DFT results

compound; symmetry; case; method; remark; result
Sn6SiC; P3m1; +1.5% biaxial strain in the (0001) plane; DFT (LDA); -; "DOS within ~0.2 eV of E_F 0.276 states/eV per atom; E(ε) − E(0) 4.151 meV per atom; mean in-plane stress σ_∥ (positive = tensile) 1.692 GPa"
Ag2Pt5Pd; Immm; ε_[001] = +1.6%, uniaxial; DFT-HSE06; -; lowest ω_opt(Γ) (< 0 if imaginary) 72.84 cm^-1
černýite (CCdTS); -; ε_[100] = +2.4%, uniaxial; DFT-r2SCAN; -; volume 21 Å3/atom
InCsO2; R3m; -; DFT-r2SCAN; without LO-TO splitting; maximum zone-center phonon frequency (no LO-TO splitting) 459 cm^-1
RuAgZn2; Fm-3m; -; PBEsol+DMFT; -; "largest screened d-shell local moment in the paramagnetic phase 0.114 μB; instantaneous d-shell moment (maximum over sites) 1.331 μB; quasiparticle mass renormalization 1.192"
In2CaB2O7; R32; at a pressure of 2 GPa; DFT (LDA); -; calculated E_gap 2.5 eV
Zn7MgSSe7; P3m1; -; M05-2X; -; calculated E_gap 5.1 eV
Al6InN7; R3m; ε_[0001] = +0.5%, uniaxial; DFT-PBEsol; -; calculated direct gap E_g,dir 1.315 eV
TiScP2; R-3m; at a pressure of 20 GPa; BEEF-vdW; -; volume 15 Å3/atom
Pt4Hf; I4/m; -; HSEsol; -; calculated E_gap 0.0 eV
InNb6Ti; Pm-3; -; MS2; -; DOS within ~0.2 eV of E_F 1.233 states/eV per atom
LiNa2PSe4; I-4; -; PET-OMat-S (machine-learned potential); doubtful: the cell is unstable against strain in DFT; "G_Hill 7.93 GPa; E_Hill 21.30 GPa; C11 42.49 GPa; C12 14.08 GPa; C13 18.54 GPa; C33 23.19 GPa"
PtRh2LuB; P4/mmm; -; DFT-PBEsol; -; "C33 409.8 GPa; C44 63.82 GPa; Voigt-Reuss-Hill Poisson ratio ν_VRH 0.312; longitudinal acoustic velocity (polycrystalline average) 4.946 km/s; shear sound speed (polycrystalline) 2.583 km/s; Debye temperature derived from elastic moduli 354.1 K"
MnSi2 (manganese disilicide); P6422; -; DFT (LDA); -; E_form -0.4 eV per atom
Zr3HfCN3; I4mm; -; DFT-PBEsol; -; bulk modulus K 264 GPa
SnCdPb2Te4; R3m; ε_[0001] = +1%, uniaxial; HISS; -; calculated E_gap 0.7 eV